Calculated properties

formula, system, method, remark, calculated change in the band gap on doping (between the host-like band edges) [eV]
2H-WSe2 (P63/mmc) substitutionally doped with bromine to 6.7×10²⁰ cm⁻³ (2.08% of the selenium sites), "layered crystal in bulk form, neutral dopant superlattice, r2SCAN+rVV10 cell parameters of the undoped host, SOC excluded", LAK on r2SCAN+rVV10 geometries, the same calculation in HSE06 missed its lab check, -0.044
F-43m ZnSe with [N_Se] = 1.4×10²¹ cm⁻³ (6.25% of Se sites), "periodically repeated neutral dopants, lattice constants fixed at the undoped r2SCAN values, no SOC", HSE06 on r2SCAN geometries, this method missed its lab check, -0.272